Simulation summary

AlTlHgSeTe3 in P1 was studied in DFT (PBEsol), where its formation energy per atom equals -0.26 eV/atom.
LaYCu2In6 in Amm2 was studied in DFT (PBEsol), where its theoretical bandgap equals 0.00 eV.